DFT (r2SCAN) gives an O atom (bonded to 1 In, 1 Ga and 2 Zn; to 1 In and 2 Zn without the defect; 3.66 Å from the defect) at interstitial H (charge -1; as a hydroxyl; nearest metals Zn at 2.6 Å, Zn at 2.7 Å, In at 2.7 Å, Ga at 3.1 Å and Ga at 3.3 Å) in amorphous InGaZnO4 (remark: not checked against measurements; a learned potential made the glass; metals trap two of the electrons, and in HSE06 such forms are almost never as stable as charge +1; includes a lasting rearrangement of the glass; without the cell's charged background, about 0.2 eV higher per unit of positive charge; with the core hole its sign may differ) an initial-state contribution to the O 1s binding energy shift from the average over O atoms in the defect-free film of -0.20 eV and an initial-state chemical shift of the O 1s XPS binding energy from the same atom's defect-free value of 0.30 eV.